Crystal	Space group	Case	Functional	Remark	Result
GaN	P6_3mc, No. 186	(11-20) cleavage, B4 structure, cut through a 1.59 Å interplanar gap, each side ending in Ga and N atoms	DFT-r2SCAN	on a k-mesh that may miss the band edges	calculated band-gap energy at an unrelaxed cleavage opening of 0.15 Å 2.24 eV; calculated band-gap energy at an unrelaxed cleavage opening of 0.3 Å 2.16 eV; calculated band-gap energy at an unrelaxed cleavage opening of 0.45 Å 2.08 eV; calculated band-gap energy at an unrelaxed cleavage opening of 0.49 Å 2.06 eV; calculated band-gap energy at an unrelaxed cleavage opening of 0.6 Å 1.99 eV; calculated band-gap energy at an unrelaxed cleavage opening of 0.8 Å 1.86 eV
amorphous 1:2:1 indium-gallium-zinc oxide	-	In atom (bonded to 5 O; to 4 O without the defect; 3.95 Å from the defect) at an O vacancy (charge 0; the missing O was bonded to 2 Ga and 1 Zn; nearest metals Zn at 1.6 Å, Ga at 1.6 Å, Ga at 1.6 Å, Ga at 3.1 Å and Ga at 3.3 Å)	LAK on r2SCAN geometries	such values missed their lab check, which had only other elements; a learned potential made the glass	¹¹⁵In quadrupole coupling C_Q (eQV_zz/h) -367 MHz
reduced-density amorphous InGaZnO4 (ρ = 4.75 g cm⁻³)	-	O atom (of those within 4 Å) whose 1s level changes most at an O vacancy (charge 0)	r2SCAN with a full core hole	such values missed their lab check; a learned potential made the glass; some sites aren't minima in HSE06; some sites include a lasting rearrangement of the glass	mean O K-edge absorption onset over 15 sites (cross-section threshold 0.25 Mb, 1 eV broadening, calibrated to the measured ZnO peak) 531.54 eV; lowest site-resolved O K-edge NEXAFS onset (15 sites, threshold of 0.25 Mb, spectra broadened by 1 eV and calibrated to the experimental peak of ZnO) 530.73 eV; highest O K-edge XAS onset energy among 15 sites (at a cross section of 0.25 Mb, broadened by 1 eV, aligned to the experimental ZnO peak) 532.12 eV; standard deviation (1σ) of the O K-edge absorption onset over 15 sites 0.38 eV; average O K-edge XAS onset for the 3 atoms with 2 In and 1 Ga nearest neighbors (σ_abs = 0.25 Mb, 1 eV broadening, calibrated against the measured peak of ZnO) 531.65 eV; onset energy E_onset of the O K absorption edge at 0.25 Mb (average of the 4 sites with a first coordination shell of 1 In, 1 Ga and 1 Zn, 1 eV broadening, calibrated against the measured ZnO peak) 531.24 eV
Si-I	-	Cr interstitial defect complexed with substitutional B (Cr_i–B_Si), charge 0, spin 5/2, about C3v symmetry, nucleus: Si with 1 B at 2.07 Å and 3 Si at 2.39 Å, 4.31 Å from the atom with the most spin	DD-PBE0 on HSE06 geometries	-	spin-up minus spin-down electron count in the atom's Voronoi cell 0.013 electrons
gaseous RuBr(CO)3⁺	-	singlet, cation of: bromotricarbonylruthenium	ωB97X-D3(BJ)	-	net atomic charge of ruthenium in the Hirshfeld scheme 0.54 e; net atomic charge of bromine in the Hirshfeld scheme -0.04 e; lowest carbonyl ligand Hirshfeld charge q(CO) 0.16 e; highest net charge on an individual carbonyl ligand from Hirshfeld population analysis 0.17 e
polar orthorhombic (Pca21) HfO2 with Al on 18.8% of the cation sites and compensating vacancies on 4.69% of the O sites	-	stress-free, one quasi-random Hf26Al6O61 cell, lowest unconstrained path found for polarization reversal in 32 formula units	r2SCAN+rVV10	the polar phase is strongly distorted	volume per cation site at the transition state 32.59 Å^3; calculated band gap E_g (at the transition state) 4.49 eV
m-HfO2	-	Ir interstitial defect (Ir_i), net magnetization 1 μB (q = 0), 0 μB (q = -1), metastable geometry for q = -1	HISS	one charge is never the lowest (negative U); this method missed its lab check	(0/-) CTL above the VBM 4.80 eV; (0/-) CTL below the CBM 1.78 eV
the gas-phase dissociative electron attachment e⁻ + Si(SiH3)Cl3 → SiCl3 + SiH3⁻	-	-	CCSD(T)//ωB97X-D3(BJ)	not checked against measurements	thermodynamic energy threshold E_thr at 0 K 1.95 eV